Compound, Symmetry, Functional, Occupation n_5d per La atom, Occupied La 5d band centre relative to EF [eV], Occupation n_4f per La atom, Occupied La 4f band centre relative to EF [eV], Occupation n_3d per Co atom, Occupied Co 3d band centre relative to EF [eV]
La21Co8Sn7C12, Fm-3m, DFT-r2SCAN, 2.0, -2.07, 0.2, -1.62, 7.7, -2.39